DFT results

(11-20)-oriented ordered Al0.75In0.25As0.25Sb0.75 surface [R3m, rhombohedral], 17.3 Å film
functional: DFT (r2SCAN)
IP: 4.81 eV

(100)-oriented RbAuS surface [Cmcm, orthorhombic], 13.2 Å film
functional: PW91
IP: 4.30 eV

(11-20)-oriented ordered Mg0.5Zn0.5O surface [R3m, rhombohedral], 8.2 Å film
functional: PBEsol+D3
IP: 5.47 eV

ordered W0.5Mo0.5Te2, sheet
functional: DFT (PBE)
IP: 4.78 eV